Computed values

compound & symmetry & method & result \\
\hline
KGe5As5P2 & C2/m & r²SCAN+rVV10 & frequency of the lowest Γ-point optical mode 20 cm⁻¹; highest phonon frequency at Γ with the non-analytical term correction 373 cm⁻¹ \\
ordered Na$_{0.5}$Li$_{0.5}$F & R3m, no. 160 & r²SCAN+rVV10 & frequency of the lowest Γ-point optical mode 65 cm⁻¹; highest phonon frequency at Γ with the non-analytical term correction 761 cm⁻¹ \\
ZnSb$_{2}$O$_{3}$Cl$_{2}$ & Pnma, no. 62 & r²SCAN+D4 & frequency of the lowest Γ-point optical mode -3 cm⁻¹; highest phonon frequency at Γ with the non-analytical term correction 809 cm⁻¹ \\
Lu$_{2}$KF$_{7}$ & Cmmm, no. 65 & r²SCAN+rVV10 & frequency of the lowest Γ-point optical mode 25 cm⁻¹; highest phonon frequency at Γ with the non-analytical term correction 572 cm⁻¹ \\
AlIr$_{2}$Li$_{5}$Si$_{2}$ & R$\bar{3}$m, no. 166 & DFT-PBE & frequency of the lowest Γ-point optical mode 41 cm⁻¹; maximum zone-center phonon frequency without the nonanalytic correction 514 cm⁻¹; RMS phonon frequency 309 cm⁻¹ \\
Ni$_{2}$NaK$_{3}$Se$_{4}$ & Pmm2, no. 25 & r²SCAN+rVV10 & frequency of the lowest Γ-point optical mode 26 cm⁻¹; highest phonon frequency at Γ with the non-analytical term correction 294 cm⁻¹ \\
VScO$_{4}$ & P2/c, no. 13 & r²SCAN+rVV10 & frequency of the lowest Γ-point optical mode 93 cm⁻¹; highest phonon frequency at Γ with the non-analytical term correction 915 cm⁻¹; average frequency ω$_{avg}$ of the polar lattice vibrations 119 cm⁻¹ \\
SnKCl$_{3}$ & R3c, no. 161 & r²SCAN+rVV10 & frequency of the lowest Γ-point optical mode 47 cm⁻¹; highest phonon frequency at Γ with the non-analytical term correction 269 cm⁻¹; average frequency ω$_{avg}$ of the polar lattice vibrations 106 cm⁻¹ \\